* molybdenum titanium zirconium nitride (MoTi5ZrN7) [No. 160]: r2SCAN (remark: doubtful: it includes the strain energy of another functional's geometry) E_f -1.70 eV atom⁻¹